{"formula": "gas-phase ion-pair dissociation e⁻ + RhFCl → RhCl⁺ + F⁻ + e⁻", "xc": "ωB97M-V//ωB97X-D3(BJ)", "remark": "not checked against measurements", "thermochemical threshold energy at 0 K [eV]": 9.61}
{"formula": "gas-phase reaction e + B(PH3) → B⁺ + PH3 + 2e", "xc": "PBE0-D3(BJ)//ωB97X-D3(BJ)", "remark": "not checked against measurements; a ground state's spin is unsure", "thermochemical threshold energy at 0 K [eV]": 9.34}
{"formula": "the gas-phase ion-pair formation e⁻ + Si(GeH3)(OMe)3 → Si(GeH3)(OMe)2⁺ + OCH3⁻ + e⁻", "xc": "r2SCAN-D4//ωB97X-D3(BJ)", "remark": "not checked against measurements", "thermochemical threshold energy at 0 K [eV]": 9.43}
{"formula": "gas-phase dissociative ionization e⁻ + AlMe(NHMe) → AlMe + NHMe⁺ (rearranged) + 2 e⁻", "xc": "CCSD(T)//ωB97X-D3(BJ)", "remark": "not checked against measurements", "thermochemical threshold energy at 0 K [eV]": 8.61}